First-principles data

Q: What does GGA-PBEsol give for tetragonal LiLuS2 in I41/amd?
A: The B_0 is 62 GPa.

Task: estimate the SevenNet-0 (machine-learned potential) result for the (110) facet of tetragonal AgCu2Al in P4mm (10.9 Å film).
Answer: surface formation energy 1.0 J/m^2

Q: What does HSE give for tetragonal gallium(III) telluride in I41md?
A: The theoretical width of the largest electronic gap close to E_F is 1.729 eV and the theoretical occupied-unoccupied gap is 1.729 eV.
In experiments on Ga2Te3 (sphalerite type, F-43m), the band gap is 1.1 eV.

Task: estimate the r²SCAN+SOC result for a neutral V_Ir center (site 1 of 4) in tetragonal W2Ir9Pt in P4/mmm (48-atom cell).
Answer: electronic DOS in a window of about ±0.4 eV centered on the Fermi energy 0.651 states/eV per atom

Task: estimate the BEEF-vdW result for tetragonal La4InSnGe4 in P4/m.
Answer: electronic DOS in a window of about ±0.4 eV centered on the Fermi energy 0.497 states/eV per atom

Q: What does r²SCAN+D3(BJ) give for a neutral V_Rh center in triclinic BaRh2F12 in P-1 (30-atom cell)?
A: The average nearest-neighbor outward relaxation at the defect site is -0.239 Å and the largest host-atom relaxation distance is 2.260 Å.

Task: estimate the HSE result for orthorhombic La2Cu3Ga in Fmmm.
Answer: electronic DOS in a window of about ±0.4 eV centered on the Fermi energy 0.679 states/eV per atom

Task: estimate the r²SCAN result for the (110) facet of tetragonal Ti2PdCu2 in P4/nmm (4.5 Å film).
Answer: mean nearest-neighbor separation 2.478 Å, separation of the film's two opposite outermost atomic planes 2.342 Å and smallest interatomic separation 2.432 Å